## PuRb<sub>2</sub>Se<sub>3</sub> (C2/m)
r²SCAN+rVV10 results
electron density of states mass: 6.8 m_e
effective density of conduction states at 300 K: 4.5e+20 per cm³
distance to the next conduction band of its spin: 0.03 eV
distance to the conduction bottom of the other spin: 1.49 eV
hole mass: 5.5 m_e
hole density of states mass: 5.6 m_e

## PdNi<sub>2</sub>Ca (R-3m)
r²SCAN results
plasma frequency: 3.30 eV
rms Fermi velocity: 3.20 ×10⁵ m/s
resistivity times mean free path: 17.1 ×10⁻¹⁶ Ω m²
lowest plasma frequency: 2.94 eV
highest plasma frequency: 3.47 eV
resistivity times mean free path along best axis: 15.4 ×10⁻¹⁶ Ω m²

## SnZr<sub>5</sub>Sb<sub>3</sub> (P6<sub>3</sub>/mcm)
r²SCAN results
interband ε2 (3 eV): 14
interband ε2 (5 eV): 13

## ZnCa<sub>3</sub>Ge<sub>3</sub> (C2/m)
r²SCAN results
interband ε2 (3 eV): 19
interband ε2 (5 eV): 6.2

## CeSrNa<sub>2</sub>Te<sub>4</sub> (P2/m)
r²SCAN shifted to the HSE06 gap + spin-orbit coupling results
refractive index at 589 nm (nearly perpendicular to the ab plane): 2.80
refractive index at 589 nm (along b): 3.03
refractive index at 589 nm (at 7° from a): 3.12

## BiYO<sub>2</sub>S (P2<sub>1</sub>/m)
r²SCAN results
elastic constant (C11): 130 GPa
elastic constant (C12): 59.7 GPa
elastic constant (C13): 53.8 GPa
elastic constant (C22): 158 GPa
elastic constant (C23): 72.8 GPa
elastic constant (C33): 150 GPa

## La<sub>8</sub>As<sub>3</sub>PS<sub>4</sub> (R-3m)
r²SCAN+rVV10 results
band centre from the Fermi level (filled shells, As 4p): -2.52 eV
electrons per atom (filled shells, P 3p): 3.8
band centre from the Fermi level (filled shells, P 3p): -2.59 eV
electrons per atom (filled shells, S 3p): 4.6
band centre from the Fermi level (filled shells, S 3p): -4.45 eV

## ScSe5 (Cmcm)
r²SCAN+rVV10 results
mean Bader charge (Sc): 1.70 e
mean Bader charge (Se): -0.34 e